DFT results

formula; symmetry; case; method; result
germanium-I; -; substitutional sulfur next to hydrogen in an interstitial position; DFT-HSE06; net spin magnetic moment ms at defect charge +1 0 μ_B
SrMo₀.₅Ge₀.₅O₃; P4/mmm; statistically disordered mixed crystal; r²SCAN+U; ΔEf -2.57 eV atom⁻¹